First-principles data

HSE gives Cr substituting for Mo (next to 4 Mo and 4 Nb) in Nb2WMo4 (R3m) (1 in 16) a DOS within ~0.4 eV of EF of 0.404 states/eV per atom.